First-principles data

WC-type NbN (P-6m2, No. 187); LDA (remark: doubtful: it includes the strain energy of another functional's geometry); formation energy from the elements: -1.57 eV atom⁻¹ [experimental value: NbN (phase not stated): formation enthalpy -236.4 kJ/mol (298.15 K)]
GeSSe (P1, No. 1); LDA (remark: doubtful: it includes the strain energy of another functional's geometry); formation energy from the elements: -0.28 eV atom⁻¹
KNdTe2 (R-3m); PBEsol; formation energy from the elements: -1.33 eV atom⁻¹
SrFe2P2 (I4/mmm); SevenNet-0 (machine-learned potential); formation energy from the elements: -0.88 eV atom⁻¹
YPSe2Te2 (P-6m2, No. 187); PET-MAD-S 1.6 (machine-learned potential) (remark: doubtful: it includes the strain energy of another functional's geometry); formation energy from the elements: -0.53 eV atom⁻¹
Pt3Cu2 (P-3m1, No. 164); SevenNet-0 (machine-learned potential); formation energy from the elements: 0.09 eV atom⁻¹
Sc3B5N8 (P3m1, No. 156); PET-OMat-S (machine-learned potential) (remark: doubtful: it includes the strain energy of another functional's geometry); formation energy from the elements: -0.41 eV atom⁻¹
HfAl2SrO6 (Imm2, No. 44); PBE; formation energy from the elements: -3.06 eV atom⁻¹
MoMg2As2F (P-6m2, No. 187); PET-MAD-S 1.6 (machine-learned potential); formation energy from the elements: -1.02 eV atom⁻¹
Ga2SeTe2, 2D sheet; PET-OMAD-S (machine-learned potential); formation energy from the elements: -0.21 eV atom⁻¹
PbZrSrBaO6 (F-43m, No. 216); SCAN (remark: doubtful: it includes the strain energy of another functional's geometry); formation energy from the elements: -2.78 eV atom⁻¹
ZnCuF4 (Cmmm, No. 65); LDA; formation energy from the elements: -2.06 eV atom⁻¹
Al5As3Sb2 (R3m); PBE; formation energy from the elements: -0.32 eV atom⁻¹
In3Sb2As (I-4m2, No. 119); PBE; formation energy from the elements: -0.14 eV atom⁻¹
SbRuO3 (R3c, No. 161); WC (remark: doubtful: it includes the strain energy of another functional's geometry); formation energy from the elements: -1.01 eV atom⁻¹
Al2MgO4 spinel; LDA (remark: doubtful: it includes the strain energy of another functional's geometry); formation energy from the elements: -3.42 eV atom⁻¹ [experimental value: formation enthalpy -2300.3 kJ/mol (spinel, 298 K)]
NiCo8Nb2Ta (Pmm2, No. 25); r2SCAN (remark: doubtful: it includes the strain energy of another functional's geometry); formation energy from the elements: -0.08 eV atom⁻¹
Re2SSe3 (P3m1, No. 156); LDA; formation energy from the elements: -0.18 eV atom⁻¹
Li3CsS2 (P-3m1, No. 164); PBE; formation energy from the elements: -1.04 eV atom⁻¹
Zr2HfO6 (P-3m1, No. 164); LDA (remark: doubtful: it includes the strain energy of another functional's geometry); formation energy from the elements: -3.85 eV atom⁻¹
HfPbO2F2 (R3m, No. 160); r2SCAN (remark: doubtful: it includes the strain energy of another functional's geometry); formation energy from the elements: -3.11 eV atom⁻¹
BiGaSb2Te6 (R3m); r2SCAN+D3(BJ); formation energy from the elements: -0.17 eV atom⁻¹
MgGe2SnTe5 (P3m1); LDA (remark: doubtful: it includes the strain energy of another functional's geometry); formation energy from the elements: -0.20 eV atom⁻¹
GeInSbTe4, 2D sheet; MACE-MPA-0 (machine-learned potential); formation energy from the elements: -0.18 eV atom⁻¹